Computed values

Crystal; Symmetry; Functional; Remark; Electron effective mass m* [mₑ]
Cu2 Hg1 S3 Si1 Te1; Cm, #8; PBEsol; doubtful: the gap is so narrow that the bands may be inverted; 0.11